InGaZnO4 in the amorphous phase, O atom (bonded to 1 In, 2 Ga and 1 Zn; 2.47 Å from the defect) at an O vacancy holding one H (charge -1; as H on metal; the missing O was bonded to 1 In, 1 Ga and 1 Zn; nearest metals In at 1.5 Å, Ga at 1.6 Å, Ga at 2.6 Å, Ga at 3.5 Å and Ga at 3.6 Å) / r²SCAN (remark: not checked against measurements; a learned potential made the glass; the structure isn't a minimum in HSE06; metals trap two of the electrons, and in HSE06 such forms are almost never as stable as charge +1; without the cell's charged background, about 0.2 eV higher per unit of positive charge; with the core hole its sign may differ) / initial-state O 1s binding energy relative to the average for oxygen in the defect-free film -0.17 eV / ΔEB(O 1s, initial state) with respect to the same site in the defect-free cell 0.04 eV